Calculated properties

Task: estimate the HSE06 on r2SCAN geometries result for a Zn atom (neighbours O at 1.89, 1.93, 2.16 and 2.24 Å; nearest metal Ga at 2.70 Å; 2.95 Å from the defect) at an O vacancy (charge +2; the missing O was bonded to 1 In, 1 Ga and 1 Zn; nearest metals In at 2.5 Å, Zn at 2.7 Å, Ga at 2.8 Å, Zn at 3.0 Å and In at 3.1 Å) in amorphous InGaZnO4 of low density (5.24 g/cm³) (remark: such values missed their lab check; a learned potential made the glass).
Answer: quadrupole coupling C_Q of ⁶⁷Zn -36.5 MHz and field-gradient asymmetry η 0.73